Simulation summary

According to DFT-r2SCAN, an O-decorated N vacancy near the SiO2/Si3N4 interface (at a depth of 1.8 Å in amorphous Si3N4 from interface 1) (remark: one site in one model; not checked against measurements) has a reaction energy of passivation with O2 as the atomic reservoir, EF at midgap of amorphous Si3N4 (negative if exothermic) of -5.10 eV and a passivation reaction energy (negative if exothermic) from H2O, releasing H2, Fermi level at mid-gap of amorphous Si3N4 of -2.61 eV.

At the DFT-r2SCAN level, a Si dangling bond (backed by three Si) with added O near the interface of nitrided SiO2 on Si(001) (1.4 Å into the Si from interface 1) (remark: one site in one model; the site was built around H, so may be tight; a lower structure may be missing; the passivant also bonds to other atoms; not checked against measurements) shows an energy of passivation with O2 molecules as the source or sink of atoms (EF midway between the Si VBM and CBM, negative if exothermic) of -3.18 eV and a ΔEr of passivation by H2O releasing H2 (ΔEr < 0 exothermic), EF = midgap of Si of -0.70 eV.